At the r²SCAN+rVV10 level, the reaction O-Mn(C5H5)* + H2 → O-MnH* + CpH (co-reactant's ligand exchange; following O-H* + MnCp2 → O-Mn(C5H5)* + CpH; the grafted Mn is bonded to one O and one OH of the surface) on α-cristobalite SiO$_{2}$(101) surface with a single-silanol density of 4.9 nm⁻² (1.63 nm² supercell) (remark: not checked against measurements; a second program differs on some of this step's energies; the reference surface isn't in its lowest form; the reference surface relaxed to a lower form) shows an overall reaction energy, from separated reactants to separated products of 1.20 eV, a reaction energy excluding product desorption (separated reactants to adsorbed products) of 0.41 eV and an E$_{des}$ of the gaseous product of 0.78 eV.

At the rev-vdW-DF2//r²SCAN+rVV10 level, the etch step *AsH2 + *AsH → *As + AsH3(g) (AsH3 forming from AsH2 and a neighbouring AsH; once the site has reacted with 3 HBr) on clean (110) surface of InAs (1.57 nm² supercell) (remark: not checked against measurements; other bonds change too; the initial surface may have a lower form) shows a ΔE of reaction to fully separated products, at the best site located of 0.19 eV.

According to r²SCAN+rVV10//rev-vdW-DF2, the reaction SiH3Cl* → SiH3* + Cl* on Si-terminated TaSi2(10-12) precovered with 7.9 CH3 per nm² (1.53 nm² cell) (remark: not checked against measurements; the surface itself rearranges; an adsorbed state may be short-lived; it may split as it lands; the layer has a lower arrangement that the search missed) has a reaction energy at infinite separation of the adsorbed species of -0.81 eV.

At the r²SCAN+rVV10//rev-vdW-DF2 level, SiCl$_{3}$CH$_{3}$* → SiCl$_{2}$CH$_{3}$* + Cl* on Si/Ti-terminated Ti$_{5}$Si$_{3}$(0001) (remark: not checked against measurements; run without spin, with rev-vdW-DF2's change with spin added; the program warned about an electronic state) shows a reaction energy at infinite separation of the adsorbed species of -3.50 eV.